Compound & Space group & System & Theory & Remark & Surface energy σ [J/m2] \\
\hline
PdAu2Sn2Sb2 & C2/m & (110) surface, 3.9 Å film & r²SCAN & - & 0.61 \\
HgCd2SeTe2(010) & No. 8 & 4.5 Å thick & PET-OMAD-S (machine-learned potential) & - & 0.20 \\
Ag5Pd2(001) & No. 15 & 7.3 Å thick & r²SCAN & - & 1.31 \\
Pd4Te & Fdd2 & (010) surface, 6.6 Å film & TM & doubtful: it includes the strain energy of another functional's geometry & 1.47 \\
Cd2Ba(110) & No. 74 & 4.4 Å thick & HSE12 & doubtful: it includes the strain energy of another functional's geometry & 0.53 \\
PdSn & P63/mmc & (10-10) surface, 10.6 Å film & optB88-vdW & doubtful: it includes the strain energy of another functional's geometry & 0.95 \\
Pt2B & Pnnm & (010) surface, 11.2 Å film & PET-OMat-S (machine-learned potential) & - & 1.76 \\
Ga4Pt2RhBa(10-10) & No. 166 & 3.7 Å thick & GGA-PBEsol & - & 1.23 \\
Hf2PdNi3Al2 & P3m1 & (11-20) surface, 10.2 Å film & PET-OMat-S (machine-learned potential) & - & 1.88 \\
MgAu8Al2 & C2/m & (110) surface, 7.7 Å film & HSEsol & doubtful: it includes the strain energy of another functional's geometry & 1.33 \\
Pb2Pd(100) & No. 140 & 13.8 Å thick & HSE & doubtful: it includes the strain energy of another functional's geometry & 0.56 \\
CdSiN2(010) & No. 33 & 6.7 Å thick & DFT-LDA & - & 2.10 \\